optB88-vdW//rev-vdW-DF2 run on the reaction CH2CCH2* → CH2CCH* + H* on Al/Rh-terminated RhAl(110) (remark: the same calculation in rev-vdW-DF2 missed its lab check) finished: activation energy (E_a) relative to the adsorbed reactant state = 0.94 eV, transition-state energy referenced to the vapour-phase reactant = -0.63 eV
rev-vdW-DF2 run on the reaction IrCl* → Ir* + Cl* on Si-terminated IrSi(011) (axes b < a < c) (remark: this method missed its lab check) finished: activation energy (E_a) relative to the adsorbed reactant state = 0.32 eV
rev-vdW-DF2 run on reaction Rh(EtCp)(chd)* → Rh(chd)* + (EtCp)* on Rh(111), chd: 1,3-cyclohexadiene (remark: this method missed its lab check; the path may rise further; only an estimate, as no saddle converged) finished: activation energy (E_a) relative to the adsorbed reactant state = 0.37 eV, transition-state energy referenced to the vapour-phase reactant = -1.13 eV
r2SCAN+rVV10//rev-vdW-DF2 run on surface reaction AlH(CH2CHCH2)_ads → Al(CH2CHCH2)_ads + H_ads on NiAl(110), Al/Ni termination (remark: the same calculation in rev-vdW-DF2 missed its lab check) finished: activation energy (E_a) relative to the adsorbed reactant state = 0.10 eV
RPBE//rev-vdW-DF2 run on the reaction AlHBr2* → AlBr2* + H* on Al/Sc-terminated Al3Sc(111) (remark: the top lies below the separated reactants or products) finished: activation energy (E_a) relative to the adsorbed reactant state = -0.01 eV, transition-state energy referenced to the vapour-phase reactant = -1.04 eV
rev-vdW-DF2 run on CH3CCHCH(ads) → CH2CCHCH(ads) + H(ads) on Si-terminated PtSi(011) (axes b < a < c) (remark: this method missed its lab check) finished: activation energy (E_a) relative to the adsorbed reactant state = 1.14 eV
rev-vdW-DF2 run on surface reaction SiHBr3_ads → SiBr3_ads + H_ads on single-crystal Mo(110) (remark: this method missed its lab check; it probably has a faster way to split; the saddle is mainly another motion than the bond's breaking; further bonds break past the saddle) finished: activation energy (E_a) relative to the adsorbed reactant state = 0.21 eV, transition-state energy referenced to the vapour-phase reactant = -0.80 eV
rev-vdW-DF2 run on SiH2CH3(ads) → CH3(ads) + SiH2(ads) on Mo3Si(110) with Si termination (remark: this method missed its lab check) finished: activation energy (E_a) relative to the adsorbed reactant state = 1.02 eV
rev-vdW-DF2 run on bromine transfer from adsorbed SiBr2I2 to the Si-terminated (10-11) surface of hexagonal MoSi2 to form adsorbed SiBrI2 (remark: this method missed its lab check; the surface itself rearranges) finished: activation energy (E_a) relative to the adsorbed reactant state = 0.45 eV, transition-state energy referenced to the vapour-phase reactant = -0.23 eV
optB88-vdW//rev-vdW-DF2 run on reaction Co(cyclo[C(CHCH3)CHCHCHCH])(EtCp)* → Co(EtCp)* + cyclo[C(CHCH3)CHCHCHCH]* on Co(0001) (remark: the same calculation in rev-vdW-DF2 missed its lab check) finished: activation energy (E_a) relative to the adsorbed reactant state = 0.77 eV
r2SCAN+rVV10//rev-vdW-DF2 run on dissociation of adsorbed AlH3I into adsorbed AlH3 and an adsorbed I atom on Al-terminated γ-TiAl(110) (remark: the same calculation in rev-vdW-DF2 missed its lab check; a bond is so stretched that an adsorbate may be little more than its pieces; the slab's lower magnetic state isn't used) finished: activation energy (E_a) relative to the adsorbed reactant state = 0.62 eV
r2SCAN+rVV10//rev-vdW-DF2 run on reaction H2* → 2 H* on Ru(0001) precovered with 1.3 cymene per nm², 1.59 nm² cell, cymene: p-cymene (remark: the same calculation in rev-vdW-DF2 missed its lab check on clean surfaces' barriers; an adsorbed state may be short-lived; the top lies below the separated reactants or products) finished: activation energy (E_a) relative to the adsorbed reactant state = -0.06 eV
RPBE//rev-vdW-DF2 run on the reaction SiH2Br* → SiH2* + Br* on Si/Ti-terminated C54-TiSi2(131) (axes a < b < c) finished: activation energy (E_a) relative to the adsorbed reactant state = 0.03 eV
rev-vdW-DF2 run on loss of one H atom from adsorbed SiHI to the surface, forming SiI* and H*, on Si-terminated CoSi2(111) (remark: this method missed its lab check) finished: activation energy (E_a) relative to the adsorbed reactant state = 0.73 eV
rev-vdW-DF2 run on loss of one H atom from adsorbed HN(CH3)2 to the surface, forming N(CH3)2* and H*, on Al-terminated Al3Ti(110) (remark: this method missed its lab check) finished: activation energy (E_a) relative to the adsorbed reactant state = 1.17 eV, transition-state energy referenced to the vapour-phase reactant = 0.03 eV
RPBE//rev-vdW-DF2 run on reaction NH* → H* + N* on N/Ti-terminated TiN(100) finished: activation energy (E_a) relative to the adsorbed reactant state = 2.58 eV